1. Ga dangling bond (backed by two As and one O) with added F near the interface of Al2O3 on Ga-terminated GaAs(001), 0.5 Å into the GaAs from interface 2, the lower cation-terminated (001) face of GaAs against Al2O3: HSE06 (remark: one site in one model; shallow levels aren't counted; a lower structure may be missing) charge state stable throughout the band gap of GaAs 0.00 e
2. •As≡Ga3 dangling bond with an added H, near the interface of HfO2 on GaAs(110), 1.1 Å into the GaAs from interface 2, the lower (110) face of GaAs against HfO2: r2SCAN (remark: one site in one model; shallow levels aren't counted; a lower structure may be missing) charge state stable throughout the band gap of GaAs 0.00 e